DFT results

Compound & Space group & System & Functional & Result \\
\hline
Nb3CN2 & P-6m2 & -3% biaxial strain in the (0001) plane & PET-OMat-S (machine-learned potential) & strain energy 41.91 meV atom⁻¹; average in-plane stress (tensile positive) -20.84 GPa \\
Zn$_{5}$S$_{3}$SeTe & R3m & -3.6% biaxial strain in the (0001) plane & Stillinger-Weber (force field) & strain energy 34.58 meV atom⁻¹; average in-plane stress (tensile positive) -6.667 GPa \\
MnFeNi$_{6}$ & P4/mmm & -1% biaxial strain in the (001) plane & MEAM (force field) & strain energy 1.786 meV atom⁻¹; average in-plane stress (tensile positive) -2.585 GPa \\
MgLa2TiO6 & P21/c & +1.6% uniaxial strain along [100] & CHGNet 0.3.0 (machine-learned potential) & strain energy 1.612 meV atom⁻¹; uniaxial stress (tension positive) 2.487 GPa \\
hexagonal GST-147 & - & +1% uniaxial strain along [0001], other dimensions held & DFT (LDA) & strain energy 0.543 meV atom⁻¹; uniaxial stress (tension positive) 0.577 GPa \\
Mo2Ni3Ag3 & Pm & +4.5% shear strain between [010] and [100] & PET-OMat-S (machine-learned potential) & strain energy 4.723 meV atom⁻¹; τ$_{shear}$ 2.326 GPa \\
ZrSnSe$_{2}$Te$_{2}$ & - & freestanding sheet, +1.2% uniaxial strain along a shortest lattice vector & CHGNet 0.3.0 (machine-learned potential) & strain energy 0.225 meV atom⁻¹; in-plane uniaxial stress (+ tensile, − compressive) 0.150 N/m \\
Cu$_{2}$ScAlO$_{4}$ & C2/m & +1% uniaxial strain along [010], other dimensions held & DFT-r2SCAN & strain energy 0.700 meV atom⁻¹; uniaxial stress (tension positive) 2.384 GPa \\
Ca2PbF6 & P-3m1 & -0.5% biaxial strain in the (11-20) plane & DFT-PBE & strain energy 0.269 meV atom⁻¹; average in-plane stress (tensile positive) -0.546 GPa \\
ordered Mg$_{0.25}$Zn$_{0.75}$O & I$\bar{4}$2m & +1.5% biaxial strain in the (100) plane, other dimensions held & rigid-ion Morse (force field) & strain energy 4.695 meV atom⁻¹; average in-plane stress (tensile positive) 4.107 GPa \\
h-BN & P63/mmc & +5.4% shear strain between [1-100] and [11-20] & GFN1-xTB (tight binding) & strain energy 25.25 meV atom⁻¹; τ$_{shear}$ 16.28 GPa \\
ferroelectric orthorhombic zirconium dioxide & - & +1.2% uniaxial strain along [001] & rigid-ion Morse (force field) & strain energy 2.173 meV atom⁻¹; uniaxial stress (tension positive) 5.146 GPa \\
rhenium nitride tetrachloride & I4 & +2.4% uniaxial strain along [001] & r2SCAN+rVV10 & strain energy 1.807 meV atom⁻¹; uniaxial stress (tension positive) 1.059 GPa \\
HfZrTi$_{2}$N$_{4}$ & Pmmm & +1.6% biaxial strain in the (010) plane, other dimensions held & SevenNet-l3i5 (machine-learned potential) & strain energy 10.27 meV atom⁻¹; average in-plane stress (tensile positive) 9.090 GPa \\
ordered WSe$_{0.25}$Te$_{1.75}$ & P3m1 & -2% uniaxial strain along [1-100] & rev-vdW-DF2 & strain energy 4.379 meV atom⁻¹; uniaxial stress (tension positive) -2.839 GPa \\
B2 AuZn & - & -2% biaxial strain in the (001) plane & PET-MAD-S 1.6 (machine-learned potential) & strain energy 0.899 meV atom⁻¹; average in-plane stress (tensile positive) -0.408 GPa \\
HfZrVN$_{3}$ & P3m1 & -0.8% biaxial strain in the (0001) plane & PET-OMat-S (machine-learned potential) & strain energy 1.658 meV atom⁻¹; average in-plane stress (tensile positive) -3.015 GPa \\
LiScAs$_{2}$O$_{7}$ & C2 & -2.4% uniaxial strain along [100] & DFT-PBEsol & strain energy 2.313 meV atom⁻¹; uniaxial stress (tension positive) -2.221 GPa \\
SnGeSi2O8 & P1 & +1.6% uniaxial strain along [001] & rigid-ion Morse (force field) & strain energy 1.951 meV atom⁻¹; uniaxial stress (tension positive) 2.198 GPa \\
ordered Si$_{0.5}$Ge$_{0.5}$ & P3m1 & +0.8% biaxial strain in the (0001) plane & Tersoff (force field) & strain energy 1.681 meV atom⁻¹; average in-plane stress (tensile positive) 1.564 GPa \\
CuAu-ordered Ga$_{0.5}$Al$_{0.5}$N & - & +1% biaxial strain in the (001) plane & DFT-PBE & strain energy 1.724 meV atom⁻¹; average in-plane stress (tensile positive) 2.520 GPa \\
SnGe3Si2N8 & Pm & +3% biaxial strain in the (001) plane, other dimensions held & MACE-MPA-0 (machine-learned potential) & strain energy 24.03 meV atom⁻¹; average in-plane stress (tensile positive) 9.384 GPa \\
HfSSe & P3m1 & -4.5% uniaxial strain along [0001] & DFT (LDA) & strain energy 9.613 meV atom⁻¹; uniaxial stress (tension positive) -3.063 GPa \\
WMoS2Se2 & P-6m2 & -2% uniaxial strain along [1-100] & GFN1-xTB (tight binding) & strain energy 3.830 meV atom⁻¹; uniaxial stress (tension positive) -3.422 GPa \\
Ti$_{2}$ZrSnO$_{8}$ & I$\bar{4}$ & +1.2% uniaxial strain along [001] & rigid-ion Morse (force field) & strain energy 0.851 meV atom⁻¹; uniaxial stress (tension positive) 1.976 GPa \\
Sr$_{2}$PtPd$_{3}$As$_{4}$ & Cm & +2.4% biaxial strain in the (001) plane, other dimensions held & PET-MAD-S 1.6 (machine-learned potential) & strain energy 12.17 meV atom⁻¹; average in-plane stress (tensile positive) 3.692 GPa \\
ZrHfO4 & P21/c & -2.25% uniaxial strain along [001], other dimensions held & DFT-PBEsol & strain energy 6.466 meV atom⁻¹; uniaxial stress (tension positive) -7.338 GPa \\
Ga$_{3}$AlN$_{2}$As$_{2}$ & Cmm2 & +2% biaxial strain in the (001) plane & DFT-PBEsol & strain energy 5.179 meV atom⁻¹; average in-plane stress (tensile positive) 2.696 GPa \\
ordered Al$_{0.75}$In$_{0.25}$N & Pm$\bar{3}$m & -3% uniaxial strain along [110], other dimensions held & PET-OMat-S (machine-learned potential) & strain energy 13.85 meV atom⁻¹; uniaxial stress (tension positive) -15.57 GPa \\
AlB$_{5}$As$_{6}$ & Pm & +2% biaxial strain in the (100) plane & GFN1-xTB (tight binding) & strain energy 10.30 meV atom⁻¹; average in-plane stress (tensile positive) 5.552 GPa \\
InAlN2 & P3m1 & +1.2% shear strain between [1-100] and [0001] & PET-MAD-S 1.6 (machine-learned potential) & strain energy 0.327 meV atom⁻¹; τ$_{shear}$ 0.734 GPa \\
GaAl$_{2}$Sb$_{3}$ & Imm2 & +2.25% uniaxial strain along [010] & MACE-MPA-0 (machine-learned potential) & strain energy 3.154 meV atom⁻¹; uniaxial stress (tension positive) 1.492 GPa \\